Ge₂O₇V₂ (No. 15)
functional: r²SCAN+U
density: 4.26 g/cm³
energy above competing phases: 58 meV/atom

O₄RuTa (No. 12)
functional: r²SCAN
density: 8.53 g/cm³
energy above competing phases: 107 meV/atom
cohesive energy: 6.41 eV/atom
states at Fermi level: 0.14 per eV per atom

Tc₃Th₅ (No. 193)
functional: PBEsol
density: 12.46 g/cm³
energy above competing phases: 13 meV/atom
states at Fermi level: 0.91 per eV per atom

Ga₂SbSe (No. 141)
functional: r²SCAN+rVV10
density: 6.50 g/cm³
energy above competing phases: 230 meV/atom
cohesive energy: 3.10 eV/atom
states at Fermi level: 0.29 per eV per atom

titanium monoarsenide (No. 194)
functional: r²SCAN
density: 5.90 g/cm³
energy above competing phases: -156 meV/atom
cohesive energy: 4.83 eV/atom
states at Fermi level: 0.47 per eV per atom

As₇In₂₄O₅₆V (No. 5)
functional: r²SCAN
density: 6.96 g/cm³
energy above competing phases: 30 meV/atom
cohesive energy: 4.45 eV/atom

BaCaSb₃ (No. 52)
functional: r²SCAN+rVV10
density: 5.50 g/cm³
energy above competing phases: 46 meV/atom
cohesive energy: 3.50 eV/atom
states at Fermi level: 0.27 per eV per atom

F₅SrY (No. 15)
functional: r²SCAN+rVV10
density: 4.82 g/cm³
energy above competing phases: 19 meV/atom
cohesive energy: 5.97 eV/atom